Calculated properties

Al2Ag5 (C2/c) by r2SCAN -> elastic stiffness constant C44 28.6 GPa, elastic stiffness constant C55 43.0 GPa, elastic stiffness constant C66 30.7 GPa, elastic stiffness constant C15 7.8 GPa, elastic stiffness constant C25 -8.0 GPa, elastic stiffness constant C35 9.5 GPa